Computed values

[rSCAN] AsPRh(001) slab (P21, monoclinic), thickness t = 13.7 Å: work function = 5.12 eV
[r2SCAN meta-GGA] AlIrRuZr(110) slab (F-43m, cubic), thickness t = 8.8 Å: work function = 4.29 eV
[DFT (PBEsol)] Fe2MnNi(100) slab (I4/mmm, tetragonal), thickness t = 6.9 Å (remark: doubtful): work function = 4.54 eV
[r²SCAN+SOC] Y2ScZr3N6 (C2/m), (010) surface, 9.8 Å film: work function = 2.71 eV
[DFT-LDA] C54 titanium digermanide(001) slab (Fddd, orthorhombic), thickness t = 10.9 Å: work function = 4.32 eV
[HSE06 hybrid DFT] Ta5Mo3 (P4/mmm), (110) surface, 6.8 Å film: work function = 4.80 eV
[MS-PBEl] C3HfZr2(001) slab (I4/mmm, tetragonal), thickness t = 13.9 Å: work function = 3.75 eV
[HSE06 hybrid DFT] GeNbSc(001) slab (I4/mmm, tetragonal), thickness t = 7.4 Å: work function = 2.86 eV
[DFT-LDA] Ag4Mg2Sr, slab model of the (100) surface, approximately 11 Å thick, indexed in the ordered unit cell, with Zn on the outermost Ag sites: work function = 3.23 eV
[SCAN+rVV10] Mg3Pd (P63/mmc), (11-20) surface, 4.6 Å film (remark: doubtful): work function = 3.53 eV
[HSE03] Au2Si2Yb(100) slab (I4/mmm, tetragonal), thickness t = 4.3 Å (remark: doubtful): work function = 4.23 eV
[rev-vdW-DF2] Zr2TiNbN4 (P4mm), (110) surface, 11.1 Å film: work function = 2.95 eV
[DFT (PBEsol)] CoNb4Ru5(100) slab (C2/m, monoclinic), thickness t = 13.3 Å: work function = 3.82 eV
[r²SCAN+SOC] Rh3Si(101) slab (I4/mcm, tetragonal), thickness t = 10.8 Å: work function = 4.87 eV
[rev-vdW-DF2] GaRhV2(100) slab (I4/mmm, tetragonal), thickness t = 10.3 Å: work function = 4.85 eV
[MGGAC] bct tin(001) slab (I4/mmm, tetragonal), thickness t = 21.9 Å: work function = 4.33 eV; vs experiment: Sn (phase not stated): work function = 4.42 eV (polycrystal, not well substantiated, contact potential difference)
[optB88-vdW] In3Pd2Sc3(10-10) slab (P-62m, hexagonal), thickness t = 12.8 Å: work function = 3.82 eV
[r2SCAN meta-GGA] Fe5Sb4(110) slab (I4/m, tetragonal), thickness t = 19.6 Å (remark: doubtful): work function = 4.57 eV
[HSE06 hybrid DFT] BaZnGa (P63/mmc), (11-20) surface, 10.9 Å film: work function = 2.79 eV
[DFT-LDA] In4PdPt2(10-11) slab (R-3m, rhombohedral), thickness t = 3.6 Å: work function = 4.21 eV
[BEEF-vdW] IrTa4(100) slab (I4/m, tetragonal), thickness t = 3.6 Å: work function = 4.06 eV
[HSE06 hybrid DFT] Ag5Pd4(001) slab (I4/mmm, tetragonal), thickness t = 4.0 Å (remark: doubtful: the k-mesh, or the interpolation on it, may be too coarse): work function = 4.51 eV
[DFT (PBEsol)] AuCu4(110) slab (I4/mmm, tetragonal), thickness t = 7.7 Å: work function = 4.87 eV
[DFT-LDA] AgAl4Ni3(110) slab (P4/mmm, tetragonal), thickness t = 6.1 Å: work function = 4.85 eV